DFT results

Calculations on beta-silicon nitride (P63 before optimization) with LDA yield a relative energy E_rel (reference: P63/m structure) of 0.00 meV atom⁻¹.